Computed values

Hf4CoNi3Ge4 (space group I-42m), -2% biaxial strain in the (001) plane
functional: DFT-PBEsol
average volume per atom: 14.7 Å3/atom